DFT results

[vdW-DF-cx] Cr1 Pt3 S8 in C2/m, monoclinic: DOS near EF (about ±0.4 eV) = 0.272 states/eV per atom, spin polarization near the Fermi level = 29.69 %, largest local spin magnetic moment μ_spin = 2.593 μB
[HSE06] MgMnIrPt in F-43m (remark: not the ground state): magnetization M = 1.18 Bohr magnetons per atom
[HSE06] Be1 Se2 Te1 Zn2 in P3m1, trigonal, +0.75% equibiaxial strain in (10-10): calculated band-gap energy = 1.57 eV
[MACE-MPA-0 (machine-learned potential)] Co4 Ge6 Hf1 in I-42m, tetragonal: compression modulus = 146 GPa
[AM05] CaPdGe in P21/c: DOS near EF (about ±0.4 eV) = 0.404 states/eV per atom
[rSCAN] scandium digermanide in Cmcm, orthorhombic: DOS near EF (about ±0.2 eV) = 0.378 states/eV per atom
[r2SCAN] Si3 Sn5 in P-4m2, tetragonal: mass density = 4.872 g/cm3, average nearest-neighbor distance = 2.624 angstrom, length of lattice vector a = 4.321 angstrom, c = 12.38 angstrom, average of the 4 shortest interatomic distances from the Sn site = 2.746 angstrom
[HSE06] Pt1 S6 Se2 Zr3 in C2/m, monoclinic: calculated minimum vertical band gap = 1.329 eV
[PBEsol] Cu2 O10 P2 U1 in C2/m, monoclinic, +1% equibiaxial strain in (010): magnetization M = 0.00 Bohr magnetons per atom
[MACE-MPA-0 (machine-learned potential)] Pt1 Pu1 in Pm-3m, cubic: Debye temperature ΘD from the average sound velocity = 122.1 K
[PBEsol] Cr4 Nb1 W1 in Pmma, orthorhombic: DOS near EF (about ±0.4 eV) = 1.242 states/eV per atom
[rVV10] C2HCl5 in Pnma, +0.8% uniaxial strain along [001]: effective mass of electrons = 1.99 m_e
[PBEsol] Zn2SSe in R3m, at 3 GPa: effective mass of electrons = 0.14 m_e
[r²SCANh] K2PdCu2Cl8 in C2/m: calculated band-gap energy = 1.70 eV
[r2SCAN] L12 PtNi3, +2.4% [110]/[001] shear strain (remark: doubtful: the cells may be in different spin or electronic states, so their differences needn't come from the stated change): DOS near EF (about ±0.2 eV) = 1.183 states/eV per atom, mean Fermi speed = 2.982 10⁵ m/s, spin polarization near the Fermi level = -73.88 %, energy relative to the unstrained structure = 1.805 meV per atom, shear stress = 2.755 GPa
[PBEsol] SrGa2 in P6/mmm, +3% uniaxial strain along [1-100]: volume per atom = 25.5 A^3/atom
[PBEsol] Bi1 Co2 Cu2 In2 Sb1 in P1, triclinic: volume per atom = 16.9 A^3/atom
[PBEsol+DMFT] Ga1 N2 Ni1 Ti4 in P-6m2, hexagonal: max. long-lived d moment (PM state) = 0.111 μB, max. d-shell μ_inst = 1.549 μB, quasiparticle mass enhancement = 1.214
[HSE06] FeGe2C6P6 in P-3, on the lattice of FePb2C6P6: calculated minimum vertical band gap = 1.719 eV
[optB86b-vdW] B3 W2 in Cmcm, orthorhombic: DOS near EF (about ±0.2 eV) = 0.406 states/eV per atom
[LDA] Ag1 Hf1 W1 in P4/nmm, tetragonal: DOS near EF (about ±0.2 eV) = 0.482 states/eV per atom
[SevenNet-l3i5 (machine-learned potential)] Co3 Mo1 Ru6 in P3m1, trigonal, +1% equibiaxial strain in (10-10): volume per atom = 13.5 A^3/atom
[rMS-RPBEl] Co1 Fe1 in R-3m, rhombohedral, constrained to the FePt lattice: magnetization M = 2.41 Bohr magnetons per atom; vs measured: unstrained Co1 Fe1 (ordered CsCl type, Pm-3m): saturation moment per atom = 2.5 μB (298 K, atomically ordered, approximate value)
[r2SCAN] Cr1 Ta11 in Cmmm, orthorhombic: volume per atom = 17.6 A^3/atom
[PET-OMat-S (machine-learned potential)] Na9 P1 Te3 in Pm-3m, cubic: min. optical phonon freq. at Γ (imag. as negative) = 39.71 cm-1
[r2SCAN] D022 VAl3 in I4/mmm, +2% biaxial strain in the (110) plane: out-of-plane strain ε⊥ for the (110) orientation = -0.442 %
[HSE06+D3(BJ)] C6H4N2O4 in P21/c, monoclinic: strong-absorption onset (α = 10 μm⁻¹) = 3.430 eV, reflectance at 589 nm = 11.42 %, refractive index at a wavelength of 589 nm = 2.021, imaginary part of the refractive index at 589 nm = 0.000, refractive index at a wavelength of 193 nm = 1.212, imaginary part of the refractive index at 193 nm = 0.784
[r2SCAN] Fe6 Ni7 V1 in P4/mmm, tetragonal: DOS near EF (about ±0.4 eV) = 0.621 states/eV per atom, spin polarization near the Fermi level = -39.82 %, largest local spin magnetic moment μ_spin = 2.854 μB
[AM05] F2 Nb1 O1 in P4/mmm, tetragonal: ΔEf = -2.71 eV atom⁻¹
[PBEsol] Ca3 O3 Se4 Ta2 in P63, hexagonal (remark: doubtful: the average over energy may be far from the value at the Fermi level itself, and can even change the other way): DOS near EF (about ±0.4 eV) = 0.281 states/eV per atom
[rVV10] C30H15IN9 in P1, triclinic, at 3 GPa: magnetization M = 0.00 Bohr magnetons per atom
[PBEsol] Ag3 Cu1 O12 V4 in Immm, orthorhombic, +3% equibiaxial strain in (001): maximum first-shell Cu–neighbour separation r_max = 2.039 angstrom, out-of-plane strain ε⊥ for the (001) orientation = -2.403 %